First-principles data

Compound & Symmetry & System & Functional & Remark & Density of states within about 0.4 eV of the Fermi level [states/eV per atom] \\
\hline
monoclinic In-Sn-Bi compound In3SnBi & C2/m & substitutional gallium impurity at the indium site (next to 3 Bi, 6 In and 3 Sn), 1 out of 18 & HSE06 & doubtful & 0.389 \\
tetragonal AsCa2NZn & P4/mmm & substitutional antimony impurity at the arsenic site, 1 out of 6 & WC & - & 0.111 \\
orthorhombic nickel platinum sulfide (Ni3PtS4) & Fmmm & - & LDA & - & 0.559 \\
Hf3Zr3NiSb2 & P31m & - & r2SCAN+SOC & - & 0.658 \\
TiMo3S4Se4 & P3m1 & neutral S vacancy (site 1 of 4), 36-atom cell & HSE06+D3(BJ) & - & 0.108 \\
trigonal Hf-Ni-Au-Al compound HfNiAuAl & P-3m1 & substitutional tantalum impurity at the hafnium site, 1 out of 8 & MS-PBEl & - & 0.445 \\
NiAs-type aluminum arsenide & - & substitutional beryllium impurity at the aluminum site, 1 out of 18 & HSE06 & - & 0.202 \\
tetragonal Ta-V-Fe compound TaV2Fe3 & P4/mmm & - & HISS & - & 0.263 \\
tetragonal Mg-Al-Sn compound Mg4AlSn & P4/mmm & - & vdW-DF-C09 & - & 0.350 \\
orthorhombic calcium lanthanum silver silicide (CaLaAgSi3) & Fmmm & neutral silicon interstitial, 24-site supercell & N12 & - & 0.395 \\
orthorhombic Ca-Pd-Cd compound CaPdCd & Pnma & neutral calcium-on-cadmium antisite defect, 24-site supercell & PBEsol & - & 0.430 \\
tetragonal Sc-Nb-Al compound ScNb2Al & P4/mmm & - & HSE06 & - & 0.616 \\
orthorhombic titanium indium nitride (Ti3InN) & Cmmm & substitutional sulfur impurity at the nitrogen site, 1 out of 6 & PBEsol & - & 0.691 \\
orthorhombic Mg-Zn-In compound Mg5Zn2In & Fmmm & neutral missing magnesium atom (4-fold site), 32-site supercell & r2SCAN & - & 0.358 \\
TaNb4VC3 & P3m1 & O substituting for C (next to 3 Nb and 3 V), 1 in 12 & LDA & - & 0.495 \\
monoclinic copper silver antimonide (CuAgSb2) & Pm & - & HSE06 & - & 0.342 \\